DFT results

Q: What does band alignment (HSE06, as a correction to r2SCAN+rVV10) give for the KInS2(110) surface in I4/mcm, No. 140 (against: water) (remark: about 2.7 eV more on a face of like energy)?
A: The band-edge overpotential for oxygen evolution χ(O₂) at pH 7 (HSE06) is -1.05 eV.